Task: estimate the r2SCAN+rVV10 result for isolated Cs atom on a suspended pristine GaS monolayer (where it lands).
Answer: q_Bader(Cs) 0.90 e and nearest-neighbour Cs–S distance 3.43 angstrom